DFT results

Rh(CH2CHCH2)3* + H* → Rh(CH2CHCH2)2* + CH3CHCH2* step on the (111) surface of Rh / rev-vdW-DF2 (remark: this method puts whole depositions too far uphill) / reaction energy relative to isolated adsorbed species, without coadsorbate interactions -2.12 eV
bare Mo(110), reaction [C4H9O3P]H* + MoO2Cl2 → [C4H9O3P]MoOCl2(OH)* at a full inhibitor layer of butylphosphonic acid (bound by BuPO3H2 → PC4H10O3* + ½ H2; 5.9 per nm²), 1.54 nm² cell / r²SCAN+rVV10 (remark: not checked against measurements) / final-state energy with products adsorbed, relative to reactants at infinite separation -0.56 eV
amorphous SiO2 with 4.1 OH/nm², reaction O-[C4H12NSi]* + HfCp(OMe)3 → O-Hf(C5H5)(OMe)2* + [C4H12NSi]OMe (HfCp(OMe)3 = (cyclopentadienyl)trimethoxohafnium) at a full inhibitor layer of bis(dimethylamino)dimethylsilane (bound by SiMe2(NMe2)2 + H* → SiC4H12N* + C2H7N; 2.1 per nm²), 1.45 nm² supercell / HSE06-D3(BJ)//r²SCAN+rVV10 (remark: not checked against measurements; one patch of a glass that a learned potential made; the separated products may be too high; the slab has a lower form) / ΔE_rxn (separated reactants → separated products) -0.04 eV
bare Ru(0001) surface, reaction PhSH → S* + C6H5* + H* (in which further bonds part too; PhSH = benzenethiol), 1.01 nm² supercell / r²SCAN+rVV10 (remark: not checked against measurements; other bonds change too) / final-state energy with products adsorbed, relative to reactants at infinite separation -5.66 eV
SiClF* → SiCl* + F* on the Si-terminated C54-TiSi2(111) surface / RPBE//rev-vdW-DF2 (remark: not checked against measurements) / reaction energy relative to isolated adsorbed species, without coadsorbate interactions 0.26 eV
decomposition of surface-bound SiHI to surface-bound SiI and hydrogen adatom on Cu(111) / RPBE//rev-vdW-DF2 (remark: not checked against measurements) / reaction energy relative to isolated adsorbed species, without coadsorbate interactions -0.12 eV
decomposition of surface-bound cyclo[CH(SiH3)CHCHCHCH] to surface cyclopentadienyl and surface SiH3 on CoSi2(110) terminated by both Co and Si / optB88-vdW//rev-vdW-DF2 (remark: not checked against measurements) / reaction energy relative to isolated adsorbed species, without coadsorbate interactions -0.64 eV
the reaction Hf(NH2)I4* → Hf(NH)I4* + H* on Hf/N-terminated HfN(100) / optB88-vdW//rev-vdW-DF2 (remark: this method puts whole depositions too far uphill; the program warned about an electronic state) / reaction energy relative to isolated adsorbed species, without coadsorbate interactions -0.40 eV
the reaction SiHCH3* → SiCH3* + H* on Ru/Si-terminated CsCl-type RuSi(110) / RPBE//rev-vdW-DF2 (remark: not checked against measurements) / reaction energy relative to isolated adsorbed species, without coadsorbate interactions 0.04 eV
reaction H2O* + O* → 2 OH* on N-terminated ε-TaN(10-11) / RPBE//rev-vdW-DF2 (remark: not checked against measurements) / reaction energy relative to isolated adsorbed species, without coadsorbate interactions -0.54 eV
stepped silicon (001)-(2×1) surface, rebonded SB edge structure, all other surface sites capped by H, reaction CH3* + H* → CH4(g) (recombinative desorption) at the two atoms of the upper terrace's last dimer (Si-CH3 and Ge-H), 4.73 nm² surface cell / rev-vdW-DF2//r²SCAN+rVV10 (remark: not checked against measurements) / ΔE_rxn (separated products) 1.28 eV / reaction energy to the adsorbed products, before desorption 1.13 eV / E_des of the gaseous product 0.16 eV
formation of Ta(CH3CH(CH2)CH3)I4* and Al(CH3CH(CH2)CH3)2I* from TaI4* and Al(CH3CH(CH2)CH3)3I* on the Al-terminated (110) facet of Al3Ta / optB88-vdW//rev-vdW-DF2 (remark: this method puts whole depositions too far uphill) / reaction energy relative to isolated adsorbed species, without coadsorbate interactions 0.85 eV
ring → chain transition of a C6 cluster adsorbed on the aluminum-terminated (100) face of RuAl, chain-C6: a chain of bare carbon atoms, ring-C6: a ring of bare carbon atoms / rev-vdW-DF2 (remark: not checked against measurements) / reaction energy relative to isolated adsorbed species, without coadsorbate interactions -1.58 eV
CCHCHCHCC* dissociation to CHCHCHC* + C2* on Al3Ti(110)-Al / RPBE//rev-vdW-DF2 (remark: not checked against measurements) / reaction energy relative to isolated adsorbed species, without coadsorbate interactions -0.18 eV
elementary step (CH3)3CNH2* → (CH3)3CNH* + H* at the N/Ti-terminated (100) surface of TiN / RPBE//rev-vdW-DF2 (remark: not checked against measurements) / reaction energy relative to isolated adsorbed species, without coadsorbate interactions 0.65 eV
TiO2 in the amorphous state, reaction Ti-O + NH3 → Ti-NH2 + H-O of one molecule with one Ti-O bond, one site chosen for a low-lying TS, d(Ti–O) = 1.78 Å, ∠Ti–O–Ti = 131°, 5 O on the attacked Ti, 2 Ti on the leaving O / r²SCAN+rVV10 (remark: this method missed its lab check on reaction energies; a learned potential made the glass; other bonds change too; the search is unsure in glasses with a metal; the attacked bond doesn't fully break) / E(product) − E(empty glass) − E(free molecule) -0.17 eV